| Crystal | Symmetry | Functional | Result |
|---|---|---|---|
| intermetallic BaIn₂ | Imma, no. 74 | r2SCAN+rVV10 | crystal density 6.37 g/cm3; formation energy ΔE_cp relative to the most competing phases -68 meV atom⁻¹; cohesive energy (E_coh) 3.17 eV/atom; DOS at the Fermi level 0.18 per eV per atom |
| barium metatantalate | Pbam, no. 55 | HSE06 | HSE06 Fermi surface complexity factor for electrons 1.5; HSE06 electron effective mass along the lightest direction 0.88 m0; HSE06 electron effective mass along the heaviest direction 3.16 m0; minimum vertical separation between the two lowest conduction bands near the CBM (HSE06) 0.16 eV; assured HSE06 conduction-band complexity factor 1.5; assured electron density-of-states effective mass (HSE06) 2.12 m0 |